Simulation summary

compound & method & remark & result \\
\hline
CoSi/Si(111), with interfacial In & DFT (r2SCAN) & - & interfacial energy 1.55 J/m² \\
C2/m In2Ge2O7(111) on P42/mmc PtS(110) & r2SCAN+rVV10 with HSE06 band edges & - & band offset VBM(In2Ge2O7) − VBM(PtS) -2.65 eV; band offset CBM(In2Ge2O7) − CBM(PtS) -0.33 eV \\
GaN/In0.1875Al0.3125Ga0.5N heterojunction, (0001) orientation, at the in-plane lattice constant of GaN & HSE06+SOC & - & band offset CBM(In0.1875Al0.3125Ga0.5N) − CBM(GaN) -0.127 eV; calculated energy gap of GaN 3.223 eV; calculated energy gap of In0.1875Al0.3125Ga0.5N 3.080 eV \\
interface between Co3Cr and amorphous HfO2 & DFT (r2SCAN) & a learned potential made the glass; this method failed a lab check: effective work function on HfO₂ & effective metal work function 4.297 eV \\
TiN(100) (Fm-3m) with a HfO2(11-1) (P21/c) overlayer & r2SCAN+rVV10 & an idealized interface; this method failed its lab check & inverse areal capacitance of the interface with ions free to relax -3.0 m²/F; EOT increase with ions allowed to relax -1.0 angstrom \\
P63/mmc Ti3AlC2(0001) on P-3m1 CaMg2Bi2(0001) & r2SCAN+rVV10 & this method failed a lab check: work of separation & W_sep 2.20 J/m² \\
InGaAs2(100) (P-4m2) [zincblende (110)] with a V3Sb(110) (Pm-3n) overlayer & r2SCAN+rVV10 & - & shortest interatomic distance across the interface 2.39 angstrom; dipole potential step across the interface -0.69 eV \\
YZn3/Ga2AsP(110) & r2SCAN with HSE06 band edges & this method failed its lab check & n-type SBH 0.91 eV; p-type SBH 0.89 eV \\
PbSe(100) (Fm-3m) with a LaOS(201) (Cmce) overlayer & r2SCAN+rVV10 & - & W_sep 0.66 J/m²; shortest interatomic distance across the interface 2.28 angstrom; dipole potential step across the interface -0.40 eV \\
ScNiSb(100) (F-43m) with a TiN(100) (Fm-3m) overlayer & r2SCAN+rVV10 & - & shortest interatomic distance across the interface 1.82 angstrom; dipole potential step across the interface -0.78 eV \\
P6/mmm NdGa2(10-12) on P-4m2 Ga2AsP(100) [zincblende (110)] & r2SCAN+rVV10 & this method failed a lab check: work of separation & W_sep 1.73 J/m² \\
Cu2ZnSnSe4(100) (I-4) with a Hf(10-11) (P63/mmc) overlayer & r2SCAN+rVV10 & - & shortest interatomic distance across the interface 2.57 angstrom; dipole potential step across the interface -1.28 eV \\
ScIn3/4H-SiC(000-1) & r2SCAN with HSE06 band edges & this method failed its lab check & n-type SBH 1.18 eV; p-type SBH 1.96 eV \\
CdS(11-20) (P63mc)/HfO2(001) (Pbca) stack & r2SCAN+rVV10 with HSE06 band edges & - & band offset VBM(CdS) − VBM(HfO2) 1.96 eV; band offset CBM(CdS) − CBM(HfO2) -1.86 eV \\
P21/c MoO2(10-1) on Cm ScAl3N4(010) [wurtzite (11-20)] & r2SCAN+rVV10 & - & shortest interatomic distance across the interface 1.76 angstrom; dipole potential step across the interface 2.07 eV \\
Pd3Sn/Si(110) & r2SCAN with HSE06 band edges & this method failed its lab check & n-type SBH 0.58 eV; p-type SBH 0.54 eV \\